| Formula | Symmetry | Case | Method | Remark | Result |
|---|---|---|---|---|---|
| amorphous In-Ga-Zn oxide (In:Ga:Zn = 1:4:1) | - | O atom (bonded to 2 Ga and 1 Zn; 3.65 Å from the defect) at an O vacancy holding one H (charge -1; as H on metal; the missing O was bonded to 3 Ga; nearest metals Ga at 1.5 Å, Ga at 2.1 Å, Ga at 2.4 Å, Ga at 3.7 Å and Ga at 3.8 Å) | r2SCAN | such values missed their lab check; a learned potential made the glass; metals trap two of the electrons, and in HSE06 such forms are almost never as stable as charge +1 | ¹⁷O QCC (C_Q) 4.51 MHz; EFG tensor asymmetry 0.28 |
| α-Al2O3 | - | C at the Al position next to Zn at the Al position, charge -1, spin 1/2, about C1 symmetry, nucleus: Al with 6 O at 1.75 to 2.06 Å, 3.1 Å from the atom with the most spin | DD-PBE0 on HSE06 geometries | the isotropic part lacks core polarization | ²⁷Al Fermi contact coupling A_iso 21.3 MHz; ²⁷Al anisotropic hyperfine constant b (A∥ = a + 2b) 1.89 MHz |
| monoclinic ZrO2 | P21/c | Ru on Zr's site, charge -3, spin 1/2, about C1 symmetry, nucleus: O with 3 Zr at 2.07 to 2.16 Å, 2.99 Å from the atom with the most spin | PBEsol on HSE06 geometries | this charge is never the stable one | isotropic ¹⁷O HFCC -19.1 MHz; electron–nuclear dipolar coupling constant T for ¹⁷O (A∥ = A_iso + 2T) -4.00 MHz; e²qQ/h for ¹⁷O -0.57 MHz; net spin within the atom's Voronoi cell 0.034 electrons |
| antimony at the coincidence interface joining the (111) face of copper to the tantalum-terminated (0001) face of trigonal Ta2N | - | A = 0.72 nm² per solute, coincidence lattice of 13:9 surface meshes, azimuthal rotation 13.9°, Ta2N strained by -1.2% and -1.2% | r2SCAN | not checked against measurements; an idealized interface, with no sites tried inside the Ta2N | lowest segregation energy, referenced to a substitutional site in bulk Cu (negative values favour segregation) -0.28 eV |
| boron interstitial in the subsurface region of TaSi2(10-12) (Si-terminated) | - | 1.0 B atoms/nm², lowest-energy site within 2.15 Å below the surface | rev-vdW-DF2 | - | shortest B–Ta distance 2.49 Å |
| OH-terminated α-cristobalite SiO2(101) with 4.9 OH nm⁻² as single silanols | - | reaction O-ZrI3* + H2O → O-ZrI2(OH)* + HI (co-reactant's ligand exchange; following O-H* + ZrI4 → O-ZrI3* + HI; the grafted Zr is bonded to one O and one OH of the surface), computational cell spanning 1.63 nm^2 | transition-state theory on RPBE//r²SCAN+rVV10 | r2SCAN+rVV10 missed its lab check on barriers | log10 of the gas-surface reaction rate per available site (s⁻¹) at a reactant partial pressure of 1 Torr and 200 °C -2.4; log10 of the gas-surface reaction rate per available site (s⁻¹) at a reactant partial pressure of 1 Torr and 300 °C -1.6; log10 of the gas-surface reaction rate per available site (s⁻¹) at a reactant partial pressure of 1 Torr and 400 °C -1.1; log10 surface reaction rate constant (s⁻¹, from the adsorbed state, 100 °C) -1.8; log10 surface reaction rate constant (s⁻¹, from the adsorbed state, 200 °C) 1.2; log10 surface reaction rate constant (s⁻¹, from the adsorbed state, 300 °C) 3.1 |
| non-crystalline HfO2 carrying 6.7 OH per nm² of surface | - | O atom (in CH3O3S; bonded to S, and to Hf of the surface; one of 2 alike) of reacted MeSO3H (split into CH3O3S (on Hf) and H (on O)), areal coverage of 0.84 per square nanometer | r²SCAN ΔSCF on r²SCAN+rVV10 geometries | not checked against measurements; one small patch, and a learned potential made the glass; other products may be lower | initial-state part of the O 1s shift (relative to O bonded to S in gaseous MeSO3H) -0.42 eV |
| β-Ga2O3 (C2/m) with B on 1.67% of the Ga sites (6.3×10²⁰ cm⁻³) | - | periodic array of neutral dopants, site beside 4 O, at the undoped r2SCAN lattice, site symmetry m, no spin-orbit coupling | LAK on r²SCAN geometries | not checked against measurements; another form is close in energy, and other methods may prefer it | Ω_cell × rms electron–dopant matrix element Mkk′ for k and k′ 0.56 Å⁻¹ apart at 0.92 eV from the band edge 65 eV Å³ |
| IrSi | Pnma, orthorhombic | Ni diffusion via vacancies, substitutional on the Ir site, paired with an Ir vacancy, b < a < c setting | r2SCAN | - | Bader charge on Ni at the saddle point -0.22 e; μ(Ni) at the transition state 0 Bohr magnetons; saddle-point relaxation volume -2.0 Å^3; d_min(Ni-Si) at the TS 2.25 Å; d_min(Ni-Ir) at the TS 2.65 Å |
| acetylacetone (enol) adsorbed on bare tetragonal SrTiO3(001), SrO-ended | - | coverage 0.83 per nm², reacted: split into C5H7O2 (on Sr) and H (on O), 1 O-H bond opened | RPBE-D3//r²SCAN+rVV10 | the real surface's reconstruction is left out; other products may be lower | reactive chemisorption energy, gas-phase reference (negative = exothermic) -2.27 eV |
| gas-phase protolysis PtH(MeCp)(CH3)2 + H2 → PtH2(MeCp)(CH3) + CH4 | - | - | ωB97X-D3(BJ) | - | r(Pt–C) of the reacting bond in the first reactant 2.06 Å; Mayer bond order of the reacting Pt-C bond in the first reactant 0.92; Hirshfeld stockholder charge of the first reactant's platinum atom 0.41 e; reactive hydrogen–hydrogen bond length in the second reactant 0.76 Å; Mayer bond order of the reactive hydrogen–hydrogen bond in reactant 2 1.00 |
| antipolar orthorhombic (Pbca) Hf0.5Zr0.5O2 doped with 6.25 cat.% Ca, charge-compensated by oxygen vacancies on 3.12% of the O sites | - | εxx = εyy = +2% referred to the polar phase's (001) plane, this phase's own lowest-energy orientation, one SQS realization, Hf15Zr15Ca2O62 | PBEsol | not checked against measurements | shortest pseudocubic lattice parameter 4.943 Å; intermediate pseudo-cubic cell parameter 5.140 Å; longest cell edge in the pseudocubic setting 5.354 Å |
| reaction Ir(EtCp)(chd)(g) + 9/2 CH3OH(g) → Ir(s) + 13/2 C2H4(g) + 9/2 HCHO(g) | - | chd: 1,3-cyclohexadiene | ωB97M-V with measured sublimation enthalpies | this method missed its lab check | heat of reaction at 298 K (ΔH) 5.95 eV |
| the aqueous cleavage of the Si-H bond of SiH-H on an edge of a ten-atom cage cut from silicon and capped with H, as on a (100) face (a cluster model of silicon) by NH2O⁻ | - | 3 further explicit waters, etchant at 1 mol/L, associative path | ωB97M-V/SMD//B3LYP-D4 | this method missed its lab check; the change with temperature is unreliable | activation free energy at 80 °C (largest rise from the reactants or any earlier minimum) 76.2 kJ mol⁻¹; log10 of the Eyring rate constant per bond (s⁻¹) at 80 °C and 1 M etchant 1.6 |
| V_N near the Si3N4/Si(001) interface | - | 2.3 Å from interface 2 in a-Si3N4, coordinated by 3 Si | HSE06 | one site in one model; includes a wider rearrangement of the stack; the carrier is trapped on other atoms nearby; its rebonding leaves an atom further out short of a bond; this method missed its lab check | mass-weighted displacement ΔQ between charge states +1 and 0 2.9 amu^½ Å |
| tin-doped R3m InGaZnO4 with a dopant concentration of 3.1×10²¹ cm⁻³ (25% of the zinc sites) | - | crystal with separate Ga and Zn layers, neutral dopants in a periodic supercell, undoped r2SCAN lattice parameters, Cs site symmetry, without SOC | LAK on r²SCAN geometries | not checked against measurements; the host is distorted throughout the cell; another form is close in energy, and other methods may prefer it; the conduction band edge is ill-defined | conduction band edge shift ΔEc on doping (lowest split level) -0.874 eV; unfolded spectral weight of the lowest component of the split conduction band minimum 71 %; energy of the second-lowest split conduction-band-edge level in the doped crystal relative to the undoped edge 1.522 eV; Bloch spectral weight of the next-to-lowest level of the split CB edge 26 % |